First-principles data

With DFT (PBE), we obtain for the (001) surface of platinum digermanide (PtGe2) [Pnnm] (4.4 Å film) (remark: doubtful: it includes the strain energy of another functional's geometry) an E_surf of 0.93 J m-2.

Calculations on a sheet of Bi4S3Se3 with DFT-LDA yield an IP of 5.63 eV.

With DFT-LDA, we obtain for MnPtGa [P6_3/mmc] a density of electronic states g(E) within roughly 0.4 eV on either side of the Fermi level of 0.596 states/eV per atom, a spin polarisation of the electronic states near the Fermi level of -23.25 % and a largest single-site spin moment (m_max) of 3.005 μB.

Calculations on the CdZn2O3(100) surface [C2] (10.2 Å film) with DFT (PBE) yield an EA of 4.89 eV.

Calculations on AgNaTiO3 [C2/c] with DFT (PBEsol) yield a V/N of 13.2 Å^3/atom.

With DFT-LDA, we obtain for an oxygen-on-carbon substitution (O_{C}) (next to 2 Hf, 2 Nb and 2 Ta) in HfTaNb2C4 [Cmmm] (6.25% O) a density of electronic states g(E) within roughly 0.4 eV on either side of the Fermi level of 0.295 states/eV per atom.

With DFT-LDA, we obtain for the (001) surface of zirconium titanate (ZrTiO4) [I4_1/a] (5.2 Å film) an IP of 7.48 eV.

With revPBE, we obtain for neutral interstitial indium (In_{i}) in In3GaO6 [R3] (40-atom cell, from the pure elements) (remark: doubtful: it includes the strain energy of another functional's geometry) a defect formation energy of 5.76 eV.

With DFT (PBE), we obtain for the ScInN2(10-10) surface [R-3m] (5.6 Å film) an E_vac − EF of 4.59 eV.

With DFT (PBEsol), we obtain for MgH2MoO5 [P-1] (remark: doubtful: it includes the strain energy of another functional's geometry) a formation energy per atom of -1.93 eV/atom.

Calculations on a (11-20) film of molybdenum monocarbide (MoC) (about 7 Å thick, with P for the outermost C) with DFT-LDA yield an E_vac − EF of 4.77 eV.

With DFT (PBEsol), we obtain for the HfTi2N3(110) surface [I4/mmm] (4.4 Å film) (remark: doubtful: it includes the strain energy of another functional's geometry) an E_surf of 1.75 J m-2.